PET-OMat-S+D3(BJ) (machine-learned potential) gives HgCd$_{5}$S$_{3}$Se$_{3}$ (P3m1) a formation energy of -0.53 eV per atom.